Formula, Space group, System, Theory, Remark, Minimum Ti–Ti distance at maximum stress among atoms that are neighbors in the unstrained crystal [angstrom], d_max(Ti–Ti) at peak stress over the neighbour pairs of the undeformed lattice [angstrom]
Ti (titanium), "P63/mmc, No. 194", "tensile loading in the [2-1-10] direction, uniaxial stress state", DFT (r2SCAN), "in r2SCAN the structure is unstable, or nearly so, even before it's strained", 2.84, 3.12